DFT results

Crystal, Space group, Functional, Electron mass (at 3° from a) [m_e]
TlCoScCl6, C2, r2SCAN+U+rVV10, 27